Within r2SCAN, t-ZrO₂ is found to have a C44 of 29.74 GPa, a highest zone-center phonon frequency of the computed cell of 702.5 cm-1, a ν (Hill average) of 0.329, a vL (polycrystal) of 6.918 km s⁻¹, a polycrystalline shear wave velocity of 3.491 km s⁻¹ and a θD from elastic constants of 519.1 K. As measured, ZrO2 (P42/nmc) has a Poisson's ratio of 0.31 (tetragonal, TZP ceramic). As measured, ZrO2 (phase not stated) has a longitudinal speed of sound of 7020 m/s (ceramic, sample density 5.70 g/cm3) and a transverse speed of sound of 3660 m/s (ceramic, sample density 5.70 g/cm3).

TaB₂ (Pmmn, orthorhombic) was studied in HSE06, where its minimum optical phonon frequency ω_min at the Γ point (imaginary modes negative) equals 141.8 cm-1.

TiZr (Pmma, orthorhombic) was studied in EAM (force field), where its volume equals 20 Å3/atom.

Within HSE06, Li₃ClI₂ (Imm2, orthorhombic) is found to have a theoretical Eg^dir of 5.265 eV.

OsIn₃ (P4₂/mnm, tetragonal) was studied in HISS, where its effective mass of electrons equals 0.49 mₑ.

Within PBEsol, Ir₂AlSi (Fm3̄m, cubic) (remark: without LO-TO splitting) is found to have a maximum zone-center phonon frequency (no LO-TO splitting) of 333 cm-1.

LaAu2Zn2 (I4/mmm) (+0.5% uniaxial strain along [001]) was studied in WC, where its volume equals 20 Å3/atom.

Within PBEsol, AgSbS₃ (Cmcm, orthorhombic) is found to have a Hill shear modulus of 17.30 GPa, an isotropic Young's modulus in the Voigt–Reuss–Hill (VRH) scheme of 47.49 GPa, a highest zone-center phonon frequency of the computed cell of 442.6 cm-1, a ν (Hill average) of 0.373, a vL (polycrystal) of 4.079 km s⁻¹ and a polycrystalline shear wave velocity of 1.836 km s⁻¹.

Na₂ZnSnSTe₃ (Cm, monoclinic) was studied in r2SCAN (remark: without LO-TO splitting), where its maximum zone-center phonon frequency (no LO-TO splitting) equals 302 cm-1.

Within PBEsol, CdMg₃SeTe₃ (P3m1, trigonal) is found to have an effective mass of electrons of 0.15 mₑ.

Within SCAN, YCu₃Ga₂ (Cmmm, orthorhombic) (on the lattice of YCu3Al2) is found to have a density of states N(E) averaged over approximately EF ± 0.2 eV of 0.334 states/eV per atom.

Within PBEsol, CsNO₂ (Imm2, orthorhombic) is found to have a static εr of 5.